DFT results

formula	symmetry	method	result
GaAlS3	Cc, no. 9	DFT (r2SCAN)	C44 27.5 GPa; C55 26.8 GPa; C66 23.2 GPa; C15 -4.9 GPa; C25 -0.9 GPa; C35 -7.4 GPa
MgSnF6	P312	DFT (r2SCAN)	C11 80.8 GPa; C12 28.2 GPa; C13 38.5 GPa; C33 121 GPa; C44 54.3 GPa; C15 1.0 GPa
Y6SnTe3S2	C2/m, no. 12	r²SCAN+rVV10	C44 59.4 GPa; C55 60.4 GPa; C66 43.4 GPa; C15 -24.9 GPa; C25 24.3 GPa; C35 -0.1 GPa
CaAgScTe3	P2_1/m, no. 11	r²SCAN+rVV10	C44 24.6 GPa; C55 17.9 GPa; C66 32.5 GPa; C15 -7.2 GPa; C25 -0.3 GPa; C35 4.8 GPa
antifluorite Na2Se	Fm-3m, no. 225	r²SCAN+rVV10	C11 49.2 GPa; C12 16.3 GPa; C44 17.0 GPa
Zn3Fe3(AsO4)4	P21/c	r²SCAN+U	C46 -5.7 GPa
YPTeS3	P-1, no. 2	r²SCAN+rVV10	C45 0.1 GPa; C46 -2.4 GPa; C56 3.1 GPa
Mn2ZnAl	P4/mmm, no. 123	DFT (r2SCAN)	C11 165 GPa; C12 28.7 GPa; C13 69.4 GPa; C33 106 GPa; C44 101 GPa; C66 72.1 GPa
Hf3WAl8	R3m, no. 160	DFT (r2SCAN)	C11 268 GPa; C12 70.6 GPa; C13 78.1 GPa; C33 258 GPa; C44 104 GPa; C14 7.6 GPa
Ba2Sc2O5	Pnma, no. 62	DFT (r2SCAN)	C44 56.3 GPa; C55 48.1 GPa; C66 57.9 GPa
KCuC2	P4_2/mmc, no. 131	DFT (r2SCAN)	C11 196 GPa; C12 4.2 GPa; C13 8.0 GPa; C33 16.6 GPa; C44 3.5 GPa; C66 1.8 GPa
CaMn3N3	P21/m	DFT (r2SCAN)	C11 202 GPa; C12 46.5 GPa; C13 64.3 GPa; C22 205 GPa; C23 51.6 GPa; C33 190 GPa